| Compound | Case | Theory | Remark | Vertical level above valence band of Si (charge +1 to 0) [eV] | Relaxation energy after the vertical transition (charge +1 to 0) [eV] | Vertical level above valence band of Si (charge 0 to +1) [eV] | Relaxation energy after the vertical transition (charge 0 to +1) [eV] | Mass-weighted displacement ΔQ between the charge states (+1/0) [amu^½ Å] |
|---|---|---|---|---|---|---|---|---|
| Si dangling bond (backed by three Si) near the interface of SiO2 on Si(001) under 1.5% biaxial tension | in the silicon, 0.9 Å away from interface 2 | HSE06 | one site in one model; one charge is only metastable; this method failed its lab check | 0.01 | 0.20 | -0.31 | 0.11 | 2.0 |